Q: What does DFT (r2SCAN) give for an In atom (with a share of the trapped electrons; neighbours O at 2.17, 2.18, 2.20, 2.29 and 2.34 Å; nearest metal In at 2.83 Å; 4.95 Å from the defect) at interstitial H (charge -1; as a hydroxyl; nearest metals Ga at 2.4 Å, Zn at 2.4 Å, Ga at 2.6 Å, In at 2.8 Å and Zn at 2.9 Å) in amorphous 2:2:1 indium-gallium-zinc oxide (remark: not checked against measurements; a learned potential made the glass; it may ionize in a larger cell; metals trap two of the electrons, and in HSE06 such forms are almost never as stable as charge +1; without the cell's charged background, about 0.2 eV higher per unit of positive charge; with the core hole its sign may differ)?
A: The initial-state In 1s core-level shift (CLS) from the mean In binding energy in the defect-free film is 0.34 eV and the initial-state In 1s core-level binding energy shift relative to the same atom in the defect-free structure is -0.20 eV.

Task: estimate the r²SCAN+rVV10//rev-vdW-DF2 result for CH2C(O)CHCCH* dissociation into CH2C(O)CHCC* + H* on ScSi(010) (Sc/Si termination, c < a < b setting) (remark: not checked against measurements).
Answer: surface reaction energy ΔE, each adsorbate in its own cell 0.20 eV

Task: estimate the rev-vdW-DF2//r²SCAN+rVV10 result for the ligand transfer F* + SiCl2(CH3)2 → Cl* + SiFCl(CH3)2, which hands Cl to a top Al atom (originally bonded to 4 F and 2 O) on amorphous AlOF (1.39 nm² cell) (remark: r2SCAN+rVV10 missed its lab check on barriers; a higher saddle may lie on the way; one site of one small amorphous model; the barrier may be largely the molecule's release from another site; the starting site has a lower form).
Answer: Ea from the adsorbed state 1.22 eV, energy of the TS referenced to the separated reactants 0.52 eV, reverse reaction barrier with the products still adsorbed 1.60 eV and largest cumulative energy rise from any state to a later one on the reaction and desorption pathway 1.22 eV

Task: estimate the LAK on r²SCAN geometries result for SnO2 (P42/mnm) with Nb on 3.12% of the Sn sites (8.6×10²⁰ cm⁻³) (periodic array of neutral dopants, at the undoped r2SCAN lattice, no spin-orbit coupling) (remark: not checked against measurements; dopant states pin the Fermi level, so the carrier count is an estimate).
Answer: mean energy of the lowest majority-spin Nb d level in the conduction band (above the valence band edge) 2.81 eV, bottom of the lowest majority-spin Nb d level in the conduction band (above the valence band edge) 2.78 eV, top of the lowest majority-spin Nb d level in the conduction band (above the valence band edge) 2.82 eV, occupancy of the lowest majority-spin Nb d level in the conduction band 85 % and share on Nb of the lowest majority-spin Nb d level in the conduction band 73 %

Q: What does LAK on r²SCAN geometries give for an O atom (bonded to 1 In, 2 Ga and 1 Zn; 3.67 Å from the defect) at interstitial H (charge -1; as H on metal; nearest metals Zn at 1.7 Å, In at 1.8 Å, Ga at 3.0 Å, Zn at 3.0 Å and Ga at 3.5 Å) in amorphous InGaZnO4 quenched at 270 K/ps (remark: such values missed their lab check; a learned potential made the glass; usually not the lowest form at this charge)?
A: The ¹⁷O quadrupole coupling constant (C_Q) is 3.21 MHz.

Task: estimate the transition-state theory on optB88-vdW//r²SCAN+rVV10 result for the reaction O-[C3H9Si]* + MoOCl4 → O-MoCl4(O[C3H9Si])* at a full inhibitor layer of (dimethylamino)trimethylsilane (bound by SiMe3(NMe2) + H* → SiC3H9* + C2H7N; 2.7 per nm²) on amorphous Al2O3 with 7.2 OH per nm² (1.11 nm² cell, gas at 10 Pa) (remark: not checked against measurements; an unconfirmed saddle; one patch of a glass that a learned potential made; the product can fall back, so it assumes a further step that takes 1 s; the slab has a lower form; with estimated vibrations).
Answer: log10 of the net turnover frequency in s⁻¹ at 250 °C, neglecting competing reactions -8.8, log10 of the net turnover frequency in s⁻¹ at 400 °C, neglecting competing reactions -7.1 and log10 of the net turnover frequency in s⁻¹ at 550 °C, neglecting competing reactions -7.6

Q: What does r²SCAN+rVV10 give for the reaction Si-H* + MoCl5 → Si-Cl* + MoHCl4 (ligand's swap with surface hydrogen) on Si(100)-(2×1) with H-Si-Si-H surface dimers (1.18 nm² surface cell) (remark: not checked against measurements)?
A: The Ea from the adsorbed state is 0.69 eV, the apparent barrier referenced to separated reactants is -0.05 eV, the reverse activation barrier measured from the adsorbed final state is 0.56 eV and the max(Ej − Ei) over all states i and later states j of the reaction path, including the desorbed state is 0.69 eV.

Task: estimate the CCSD(T)//ωB97X-D3(BJ) result for the reaction GeFCl(g) → GeF(g) + Cl(g) (remark: not checked against measurements).
Answer: D_0 4.19 eV

Task: estimate the LAK on r²SCAN geometries result for a Ga atom (bonded to 4 O; 3.31 Å from the defect) at an O vacancy holding one H (charge +1; as H on metal; the missing O was bonded to 2 Ga and 1 Zn; nearest metals Ga at 1.8 Å, Zn at 2.2 Å, Ga at 2.8 Å, Ga at 3.1 Å and Ga at 3.3 Å) in amorphous Ga-Zn mixed oxide with a molar Ga-to-Zn ratio of 2:1 (remark: such values missed their lab check; a learned potential made the glass).
Answer: ⁷¹Ga C_Q -15.8 MHz

Q: What does r²SCAN on r²SCAN+rVV10 geometries give for reacted H2O (split into OH (on Si) and H (on N)) on beta-Si3N4 (0001) (clean surface) (at a coverage of 0.67/nm²) (remark: the surface is metastable, as it has a lower form; other products may be lower)?
A: The ΔE_vac relative to the adsorbate-free surface is 0.00 eV.

Task: estimate the r²SCAN+rVV10 result for P42/nmc-phase ZrO2 whose cation sites are 6.25% Y and whose O sites are 1.56% vacant, the vacancies compensating the dopant (coherent with the (111) plane of the polar phase at +3% biaxial strain, in its own most stable orientation, one SQS supercell (Zr30Y2O63)) (remark: the tetragonal cell is distorted, and is tetragonal only on average).
Answer: average Bader charge of Y 2.27 e, average Bader charge of Zr 2.69 e and average Bader charge of O -1.35 e

Task: estimate the LAK on r²SCAN geometries result for an O atom (bonded to 1 In, 1 Ga and 2 Zn; 3.09 Å from the defect) at interstitial H (charge -1; as a hydroxyl; nearest metals In at 2.5 Å, In at 2.7 Å, Zn at 2.8 Å, Zn at 2.8 Å and In at 2.9 Å) in amorphous 2:1:1 indium-gallium-zinc oxide (remark: such values missed their lab check; a learned potential made the glass; the structure isn't a minimum in HSE06; metals trap two of the electrons, and in HSE06 such forms are almost never as stable as charge +1; includes a lasting rearrangement of the glass).
Answer: ¹⁷O quadrupole coupling constant (C_Q) 3.81 MHz